Calculated properties

Task: estimate the DFT (PBEsol) result for Al5InN4As2 (space group Cm) (-2.4% uniaxial strain along [001]).
Answer: mean density of states in a window of roughly ±0.4 eV centred on EF 0.045 states/eV per atom, E_strained − E_unstrained 2.982 meV per atom and axial stress under uniaxial loading (tensile positive) -2.750 GPa

Task: estimate the DFT (LDA) result for ZrTiSiGe (space group Pm) (at 9 GPa).
Answer: longest Si bond length in the first coordination shell 2.851 angstrom and dilatation ΔV/V -5.191 %